First-principles data

With PBEsol, we obtain for the (1 1 0) face of AlMoTi2 (Fm-3m) (slab thickness = 8.9 Å) an average nearest-neighbor distance ⟨dNN⟩ of 2.644 angstrom, an extent of the slab's atomic coordinates along the surface normal of 6.657 angstrom and a shortest nearest-neighbor distance of 2.546 angstrom.
Calculations on the (10-10) face of NiAs-type ScTe (slab thickness = 7.0 Å) with PBEsol yield an average nearest-neighbor distance ⟨dNN⟩ of 2.852 angstrom, an extent of the slab's atomic coordinates along the surface normal of 5.998 angstrom and a shortest nearest-neighbor distance of 2.834 angstrom.